First-principles data

crystal & space group & case & method & remark & result \\
\hline
wurtzite AlN & P63mc & Si on Al's site next to a vacancy of N, in its lowest form at each charge & r2SCAN & its two charges lie on unlike sites or axes; not checked against measurements & transition level above valence band (+1/0) 3.26 eV; pressure coefficient of the transition level's height above the valence band (+1/0) 1 meV/GPa; pressure coefficient of the transition level's depth below the conduction band (+1/0) 41 meV/GPa \\
substitutional N at the O site in amorphous InGaZnO4 & - & at an O site originally bonded to Ga at 1.92 Å, Zn at 2.00 Å, Ga at 2.11 Å, In at 2.25 Å & r2SCAN & a learned potential made the glass; not checked against measurements, and a related check on crystals missed; one site in one model & transition level above valence band (+1/-1) 0.48 eV \\
Ni adatom defect in free-standing monolayer phosphorene & - & - & r2SCAN+rVV10+SOC & such values missed their lab check & transition level above valence band (+1/0) -0.29 eV; transition level below conduction band (+1/0) 1.33 eV; transition level relative to the vacuum level (+1/0) -5.49 eV \\
A-type La2O3 & - & Ni in an interstitial position (Ni_i) & G₀W₀@r2SCAN + r2SCAN relaxation energies & a lower state may be missing; less sure for a partly filled d or f shell; r2SCAN misplaces the host's 4f levels; an unsure finite-size correction; the carriers may be the host's own; a charge may not be stable; the host's gap may be too narrow; not converged with the cell's size; not checked against measurements & transition level above valence band (+4/+3) 0.75 eV \\
alpha-Al2O3 & - & N–N complex (NO–NO), in its lowest form at each charge & r2SCAN & not checked against measurements & transition level above valence band (+1/0) 1.53 eV; pressure coefficient of the transition level's height above the valence band (+1/0) -10 meV/GPa; pressure coefficient of the transition level's depth below the conduction band (+1/0) 60 meV/GPa \\
single N-for-O substitution in an amorphous oxide with cation composition In:Ga:Zn = 2:1:1 & - & at an O site originally bonded to Ga at 1.87 Å, In at 2.10 Å, In at 2.25 Å & HSE06 & a learned potential made the glass; not checked against measurements, and a related check on crystals missed; one site in one model & transition level above valence band (+1/-1) 1.76 eV \\
Zn_Ge in a puckered GeSe single layer without substrate & - & - & rev-vdW-DF2 & such values missed their lab check & transition level above valence band (0/-1) 1.40 eV; transition level below conduction band (0/-1) -0.21 eV; transition level relative to the vacuum level (0/-1) -3.31 eV \\
rutile GeO2 & P42/mnm & N on O's site & DD-RSH-CAM & the host's gap may be too wide; this method missed its lab check & transition level above valence band (+1/0) 0.86 eV; transition level below conduction band (+1/0) 4.38 eV; transition level above valence band (0/-1) 3.41 eV; transition level below conduction band (0/-1) 1.83 eV \\
C & Fd-3m & K on C's site & DD-RSH-CAM & - & transition level above valence band (+1/0) 2.30 eV; transition level below conduction band (+1/0) 3.26 eV; transition level above valence band (0/-1) 3.38 eV; transition level below conduction band (0/-1) 2.18 eV; transition level above valence band (-1/-2) 4.50 eV; transition level below conduction band (-1/-2) 1.06 eV \\
rhombohedral MoS2 & - & Fe atom occupying a Mo lattice site (FeMo) & r2SCAN+rVV10 with HSE06 band edges & less sure for a partly filled d or f shell; a charge may not be stable; this method missed its lab check & transition level above valence band (-1/-2) 1.15 eV; transition level below conduction band (-1/-2) 0.28 eV \\
h-BN & No. 194 & Br atom occupying a N lattice site (BrN) & G₀W₀@r2SCAN + r2SCAN+rVV10 relaxation energies & an unsure finite-size correction; the host's gap may be too narrow; not converged with the cell's size; not checked against measurements & transition level above valence band (+2/+1) 2.34 eV \\
beta-Ga2O3 & C2/m & Cr on Ga's site, on the 4i site with 6 O neighbours at a mean 2.00 Å & r2SCAN with HSE06 band edges & less sure for a partly filled d or f shell; the carriers may be the host's own; a charge may not be stable; the host's gap may be too narrow; this method missed its lab check & transition level above valence band (+2/+1) 0.59 eV; transition level below conduction band (+2/+1) 3.60 eV \\